Crystal  Functional  Result
P63mc CdS(10-10)/P4/nmm LaOBr(001) stack  r2SCAN+rVV10 with HSE06 band edges  Ev(CdS) - Ev(LaOBr) 0.968 eV; Ec(CdS) - Ec(LaOBr) -1.87 eV
I-42m Cu2CdGeSe4(001) covered by I-42m Cu2HgGeS4(001)  r2SCAN+rVV10  work of separation W_sep 0.931 J/m²; minimum interfacial distance 2.29 Å; interface dipole -0.0153 eV